Calculated properties

Formula & Space group & Theory & Hole mass (along b) [m_e] & Hole mass (along c) [m_e] & Hole mass (along a) [m_e] \\
\hline
KNaAl2O9As2 & #62 & r2SCAN & 1.8 & 5.7 & 25 \\